Computed values

isolated slab with 6 metal-atom layers built from bulk ferroelectric Pca21 Hf0.5Zr0.5O2 in the (001) orientation, polar axis c, Hf and Zr in alternate planes, at +1.5% biaxial strain, bare, faces named by its polarization as cut; r2SCAN+rVV10 (remark: not checked against measurements); bulk stress σ_xx at the same strain (x along the 5.11 Å in-plane cell edge, tension positive) 6.87 GPa; in-plane stress perpendicular to the 5.11 Å cell edge in the bulk crystal at the same strain (tensile positive) 6.54 GPa; absolute off-diagonal in-plane stress σ_xy of the equally strained bulk crystal (x ∥ 5.11 Å lattice vector) 0.04 GPa